Simulation summary

a-SiO₂ (4.1 Si-CH₃/nm²), reaction RuO4 → RuO4 (which only trades O with the surface, and is left with no bond to it), at a gas pressure of 10 Pa, in a 1.45 nm² simulation cell by transition-state theory on HSE06-D3(BJ)//r²SCAN+rVV10 (remark: r2SCAN+rVV10 missed its lab check on sticking probabilities; a lower path may exist; a lower, reacted state exists; may include the release of crowding strain; one patch of a glass that a learned potential made; the saddle may be that of another motion; the slab may have a lower form; with estimated vibrations) -> lg(k/s⁻¹) for the reaction starting from the adsorbed state, 250 °C -14.0
a-Al₂O₃ slab with 7.2 surface OH per nm², reaction Mo(CO)6 → Mo(CO)5* + CO at a full inhibitor layer of HCOOH (bound by HCOOH + OH* → CHO2* + H2O; 4.5 per nm²), at a gas pressure of 10 Pa, in a 1.11 nm² simulation cell by transition-state theory on rev-vdW-DF2//r²SCAN+rVV10 (remark: not checked against measurements; from a constrained structure, not a true saddle; one patch of a glass that a learned potential made; the slab has a lower form; with estimated vibrations) -> lg(k/s⁻¹) for the reaction starting from the adsorbed state, 250 °C -11.6
amorphous Si₃N₄ with surface densities of 4.3 NH₂ and 4.3 NH per nm², reaction N-H* + Ru(tmm)(CO)3 → N-Ru(CO)3(tmm·H)* (Ru(tmm)(CO)3 = tricarbonyl(trimethylenemethane)ruthenium) at a full inhibitor layer of acetic acid (bound by AcOH + NH2* → C2H3O2* + NH3; 4.3 per nm²), at a gas pressure of 10 Pa, in a 1.16 nm² simulation cell by transition-state theory on optB88-vdW//r²SCAN+rVV10 (remark: not checked against measurements; its edge-sharing tetrahedra may be unusually reactive; one patch of a glass that a learned potential made; other bonds change too; the slab has a lower form; with estimated vibrations) -> lg(k/s⁻¹) for the reaction starting from the adsorbed state, 250 °C -12.6
bare W(110), reaction phenol → C6H5O* + H* (by C-H scission), 1.13 nm² cell, gas at 10 Pa by transition-state theory on rev-vdW-DF2//r²SCAN+rVV10 (remark: this method missed its lab check on sticking probabilities; with estimated vibrations) -> lg(k/s⁻¹) for the reaction starting from the adsorbed state, 250 °C 5.9